Task: estimate the PBE result for a (001) slab of diamond cubic Si in Fd-3m, No. 227 (5.4-Å-thick slab passivated with hydrogen).
Answer: ionization energy 5.39 eV

Q: What does PBE+D4 give for a (110) slab of NaCl-type RbH (slab thickness = 16.8 Å)?
A: The ionization energy is 3.11 eV.